Task: estimate the rev-vdW-DF2 result for the reaction Rh(C2H4)2(Cp)* → Rh(C2H4)2* + (Cp)* on Rh(111) precovered with 7.6 CO per nm² (surface cell area 1.57 nm²) (remark: DFT didn't follow the whole path).
Answer: r(Rh···C) of the scissile bond in the transition structure 2.26 angstrom, absolute value of the transition-state imaginary frequency, frozen slab 36 1/cm, net charge on the adsorbate at the saddle point (Bader partitioning) 0.57 e and ZPE(TS) − ZPE(reactant state) -0.03 eV